Computed values

Formula & Theory & Remark & Electronic energy of reaction [eV] & Thermodynamic driving force as ΔG of reaction at 200 °C, each gas at 1 bar [eV] & Thermodynamic driving force as ΔG of reaction at 300 °C, each gas at 1 bar [eV] & Thermodynamic driving force as ΔG of reaction at 400 °C, each gas at 1 bar [eV] \\
\hline
reaction Ru(CH3)Cp(CO)2(g) + 5 NH3(g) → Ru(s) + 5 HCN(g) + 2 CO(g) + 7 H2(g) + CH4(g) & rev-vdW-DF2 & this method missed its lab check, putting depositions too far uphill & 11.01 & 3.37 & 2.16 & 0.93 \\
Mo deposition via MoF5(g) + 5/4 SiH4(g) → Mo(s) + 5/4 SiF4(g) + 5/2 H2(g) & rev-vdW-DF2 & this method missed its lab check, putting depositions too far uphill & -5.82 & -6.34 & -6.44 & -6.54 \\